Computed values

Q: What does r²SCAN give for monoclinic Os₄Al₁₃(001) surface in C2/m (top layer Al, then Al and Al)?
A: The WF is 3.99 eV.